compound & space group & case & method & remark & result & observed \\
\hline
H$_2$P$_2$ZrO$_6$ & No. 147 & atomically thin sheet, number of layers: 2 & r²SCAN+D3(BJ) & - & thickness between the outermost atoms 11.53 Å & - \\
MnFe2Ni3 & Amm2 & - & LDA & - & total magnetic moment per atom 1.3 μB/atom & - \\
Cu$_5$Ge & No. 65 & (100) face, film thickness 3.6 Å & HSE06 & doubtful: it includes the strain energy of another functional's geometry & surface energy γ 1.3 J/m² & - \\
CsGeBiBr$_6$ & No. 149 & (11$\bar{2}$0) face, film thickness 10.9 Å & HSE12s & - & ionization potential 6.9 eV & - \\
NaCd4As3 & R-3m & (11-20) surface, 6.7 Å film & r2SCAN & - & calculated energy gap 0.0 eV & - \\
wurtzite ZnS & P63mc & - & PBEsol+SOC & - & calculated widest gap in the density of states around E$_F$ 2.058 eV; calculated energy gap between occupied and unoccupied states 2.058 eV & band gap 3.91 eV (2H, 2 K, gap at Gamma) \\
Ag$_2$GaAl$_6$ & No. 12 & neutral interstitial O (O$_{\mathrm{i}}$), 27-atom supercell & LDA & doubtful & electronic DOS in a window of about ±0.4 eV centered on the Fermi energy 0.372 states/eV per atom & - \\
Mg2Cd4HgSe7 & R3m & P substituting for Se (site 3 of 7), 1 in 28 & r2SCAN & doubtful: the moment doesn't fit the electron count, so bands are partly filled on this k-mesh & total magnetic moment per cell 0.556 Bohr magnetons; highest spin moment of any atom 0.113 Bohr magnetons & - \\
Ru$_4$RhNi & No. 156 & (11$\bar{2}$0) face, film thickness 8.0 Å & r²SCAN+rVV10 & doubtful: it includes the strain energy of another functional's geometry & surface energy γ 3.6 J/m² & - \\
Ti$_2$Nb$_2$CN$_3$ & No. 123 & - & PBEsol & - & elastic modulus C$_{33}$ 708.1 GPa; elastic modulus C$_{44}$ 143.4 GPa; Poisson's ratio ν$_H$ in the Hill approximation 0.247; longitudinal sound velocity v$_l$ (polycrystalline) 9.027 km s⁻¹; transverse elastic wave velocity in the polycrystal 5.230 km s⁻¹; Debye temperature Θ$_D$ from the average sound velocity 799.8 K & - \\
ZrAuIn & P63mc & (11-20) surface, 11.4 Å film & LDA & - & electronic DOS in a window of about ±0.2 eV centered on the Fermi energy 0.884 states/eV per atom & - \\
In$_3$Ga$_5$Sb$_8$ & No. 115 & neutral In monovacancy (V$_{\mathrm{In}}$) (site 1 of 2), 32-atom supercell & HSE06 & - & calculated widest gap in the density of states around E$_F$ 0.319 eV; calculated energy gap between occupied and unoccupied states 0.000 eV & - \\